When a sheet of HfNAt (space group Pmmn) (2 layers) is calculated with r2SCAN+D3(BJ), the cleavage energy is 0.3 J/m².
We ran HSE06+D3 on an atomically thin sheet of orthorhombic AuInTe2 (space group #49) (4 monolayers) and found that its cleavage energy is 0.3 J/m².
When a sheet of Hf2TiSe4Te2 (space group Cm) (1 layer) is calculated with rVV10, the cleavage energy is 0.4 J/m².
When a sheet of CaPb2O2Cl2 (space group C2/m) (1 layer) is calculated with r2SCAN+rVV10, the cleavage energy is 0.3 J/m².
When an atomically thin sheet of monoclinic VPt2SSe5 (space group #8) (2 monolayers) is calculated with rVV10, the cleavage energy is 0.5 J/m².
We ran MACE-MPA-0+D3(BJ) (machine-learned potential) on an atomically thin sheet of monoclinic MgGeO3 (magnesium metagermanate) (space group #11) (layer count 1) and found that its cleavage energy is 0.5 J/m².
When an atomically thin sheet of α-titanium trichloride (layer count 1) is calculated with r2SCAN+D3(BJ) (remark: doubtful: the cells may be in different spin or electronic states, so their differences needn't come from the stated change), the cleavage energy is 0.1 J/m².
We ran r2SCAN+D3(BJ) on an atomically thin sheet of O3-nickel dioxide (2 monolayers) and found that its cleavage energy is 0.4 J/m².
When a sheet of W2STe3 (space group Pm) (1 layer) is calculated with r2SCAN+D3(BJ), the cleavage energy is 0.2 J/m².
When a sheet of V2CS2 (space group P-3m1) (1 layer) is calculated with rVV10, the cleavage energy is 0.5 J/m².
When a sheet of SrCaI4 (space group P2/m) (1 layer) is calculated with rVV10, the cleavage energy is 0.2 J/m².
We ran PET-OMAD-S+D3(BJ) (machine-learned potential) on a sheet of TaMoReS6 (space group Cm) (2 layers) and found that its cleavage energy is 0.9 J/m².
When an atomically thin sheet of rhombohedral tungsten disulfide (2 monolayers) is calculated with rev-vdW-DF2, the cleavage energy is 0.4 J/m².
We ran HSE06+D3 on an atomically thin sheet of trigonal ScAgP2Se6 (space group #163) (2 monolayers) and found that its cleavage energy is 0.2 J/m².
We ran r2SCAN+rVV10 on a sheet of Mn2GeI6 (space group P-31m) (2 layers) (remark: not the ground state) and found that its cleavage energy is 0.2 J/m².
When an atomically thin sheet of triclinic CuC4NH3I (space group #2) (2 monolayers) is calculated with MACE-MPA-0+D3(BJ) (machine-learned potential), the cleavage energy is 0.2 J/m².
We ran rVV10 on an atomically thin sheet of monoclinic Hf2TiS5Se (space group #8) (2 monolayers) and found that its cleavage energy is 0.4 J/m².
When an atomically thin sheet of hexagonal TiTe2 (titanium ditelluride) (space group #186) (4 monolayers) is calculated with r2SCAN+D3(BJ)-ATM+SOC, the cleavage energy is 0.3 J/m².
When an atomically thin sheet of stibnite antimony sulfide (space group #62) (2 monolayers) is calculated with r2SCAN+D3(BJ), the cleavage energy is 0.5 J/m².
When an atomically thin sheet of trigonal Hf2ZrS3Se3 (space group #157) (3 monolayers) is calculated with rVV10, the cleavage energy is 0.4 J/m².
We ran optPBE-vdW on an atomically thin sheet of rhombohedral ZnSnO3 (zinc metastannate) (space group #160) (3 monolayers) and found that its cleavage energy is 0.5 J/m².
When an atomically thin sheet of monoclinic SnGeSTe (space group #6) (2 monolayers) is calculated with r2SCAN+rVV10, the cleavage energy is 0.6 J/m².
When an atomically thin sheet of monoclinic TlGeF2Br (space group #11) (3 monolayers) is calculated with DFT-LDA (remark: doubtful: differences from other cells or methods may come from unequal k-meshes, smearings or other settings), the cleavage energy is 0.3 J/m².
We ran MACE-MPA-0+D3(BJ) (machine-learned potential) on an atomically thin sheet of rhombohedral MoSSe (space group #160) (layer count 1) and found that its cleavage energy is 0.5 J/m².